Computed values

Task: estimate the PBEsol result for the PdCo₂ (001) surface (Immm) (film 7.9 angstroms in thickness).
Answer: work function 4.3 eV

Task: estimate the PBEsol result for the CuO (101) surface (P4₂/mmc) (film 10.1 angstroms in thickness).
Answer: ⟨dNN⟩ 1.874 Å, distance between the top and bottom atomic planes of the slab 8.612 Å and closest atom–atom distance 1.823 Å

Task: estimate the PBEsol result for a neutral antimony monovacancy (V(Sb)) in ullmannite-type NiSbSe (24-atom host supercell, chemical potentials taken from the elemental phases).
Answer: defect formation enthalpy ΔHf 1.8 eV

Q: What does WC give for Mn substituting for Cu in chalcopyrite CuGaSe2 (I-42d) (under -1.6% of biaxial strain in the (001) plane, 1 in 8) (remark: doubtful: the moment doesn't fit the electron count, so bands are partly filled on this k-mesh)?
A: The total spin moment ms of the cell is 4.187 μ_B and the maximum local spin moment is 4.078 μ_B.

Task: estimate the PBE result for a neutral antimony monovacancy (V(Sb)) in InSb (P3m1) (36 atoms per supercell) (remark: doubtful).
Answer: total spin moment ms of the cell 0.093 μ_B and maximum local spin moment 0.008 μ_B

Task: estimate the PBEsol result for antimony replacing selenium (Sb(Se)) (next to 6 Pb) in CdPb₃Se₂Te₂ (R3m) (12.5% Sb doping) (remark: doubtful: the moment doesn't fit the electron count, so bands are partly filled on this k-mesh).
Answer: total spin moment ms of the cell 0.519 μ_B and maximum local spin moment 0.068 μ_B

Q: What does rev-vdW-DF2 give for CrAsBr (P3m1)?
A: The lattice parameter a is 3.635 Å and the c-axis lattice parameter is 5.711 Å.

Task: estimate the PBEsol result for germanium replacing bismuth (Ge(Bi)) in Bi₂NdO₄Br (P4/mmm) (substitution level 1/8).
Answer: energy of substitution 0.4 eV